Calculations on tetragonal Ni15NbSb4 (P4/mmm) with DFT (r2SCAN) yield a number of electrons in occupied 4d states per Nb atom of 4.3, a Nb 4d-band center vs. E_F (occupied states) of -3.76 eV, a number of electrons in occupied 3d states per Ni atom of 8.9, a Ni 3d-band center vs. E_F (occupied states) of -2.16 eV, a number of electrons in occupied 5s states per Sb atom of 1.6 and a Sb 5s-band center vs. E_F (occupied states) of -11.11 eV.
Calculations on hexagonal AlTi4GeN2 (P-6m2) with DFT (r2SCAN) (remark: metallic, and in good metals electrons carry most of the heat) yield an electronic contribution to the thermal conductivity at 300 K (Wiedemann–Franz law) of 33 W/m·K, a Pugh's ratio B/G of 1.47, a longitudinal sound velocity of 8.04 km/s, a transverse elastic wave velocity v_t of 4.80 km/s, a mean sound velocity v_m of 5.31 km/s, a Debye temperature (Θ_D) of 675 K and a minimum phonon thermal conductivity of 1.8 W/m·K.
Calculations on rhombohedral CrAlBi2O6 (R3) with r2SCAN+U shifted to the HSE06 gap yield an E_onset (direct absorption, α = 1/μm) of 4.08 eV, a calculated offset of the absorption onset above the band gap of 0.39 eV, an E_onset (direct absorption, α = 10/μm) of 4.42 eV, a direct absorption coefficient at 589 nm of 0.00 per μm and an ideal solar cell efficiency η (thickness L = 0.5 μm, direct absorption) of 0.1 %.
Calculations on hexagonal Ni12Ho2P7 (P-6) with DFT (r2SCAN) yield a free-carrier plasma energy without interband screening of 1.92 eV, a minimum unscreened ħω_p over polarizations of 1.22 eV, a lowest plasmon frequency of 19.93 eV, a Q_LSP (−ε′/ε″) at 633 nm of 0.01, a solar absorptance of an opaque sample of 46 % and a VLT (10 nm film) of 33 %.
Calculations on monoclinic Pb2Tl2Te3 (C2/m) with r2SCAN shifted to the HSE06 gap + SOC yield a long-wavelength refractive index of 4.52, a high-frequency relative permittivity of 20.4, a refractive index at 589 nm of 4.67, a static electronic birefringence of 0.656, a Δn at 589 nm of 0.910 and an E_onset (direct absorption, α = 1/μm) of 0.82 eV.
Calculations on Rh2CoGa (P4/mmm) with DFT (r2SCAN) yield a closest Rh–Ga contact distance of 2.56 angstrom and a closest Rh–Co contact distance of 2.59 angstrom.
With r2SCAN+rVV10, we obtain for tetragonal RaAtF (P4/nmm) an effective mass of conduction electrons within the a–b plane of 0.23 m0 and an effective electron mass in the c direction of 0.21 m0.
Calculations on α-VTeO4 (P21/c) with r2SCAN+U+rVV10 yield an average on-site plus induced spin moment μ_s per V of 1 Bohr magnetons.